First-principles data

1. NbWMo4 (space group Cmmm): SevenNet-l3i5 (machine-learned potential) shear modulus (VRH average) 50.92 GPa, E_Hill 143.3 GPa, VRH Poisson's ratio 0.407, isotropic aggregate V_P 5.379 km s⁻¹, polycrystalline shear wave velocity 2.130 km s⁻¹, Debye characteristic temperature from elastic data 283.5 K
2. KInC2O6 (space group #148): G0W0+BSE lowest direct exciton binding energy 1.926 eV, excitation energy of the lowest-lying bright excitonic state 6.825 eV, refractive index n at 589 nm with electron-hole interaction 1.634